Calculated properties

At the transition-state theory on r2SCAN+rVV10 level, Hf adatom at a close-packed Cu(100) step (remark: this method missed its lab check on barriers; the adatom is metastable, as it's lower once it enters or rearranges the surface; the prefactor is assumed, and may be tenfold off) shows a per-path rate constant for interlayer exchange down the step at 25 °C of 7.8e+07 s⁻¹, a per-path rate constant for interlayer exchange down the step at 100 °C of 5.8e+08 s⁻¹, a per-path rate constant for interlayer exchange down the step at 250 °C of 5.8e+09 s⁻¹ and a per-path rate constant for interlayer exchange down the step at 400 °C of 2.1e+10 s⁻¹.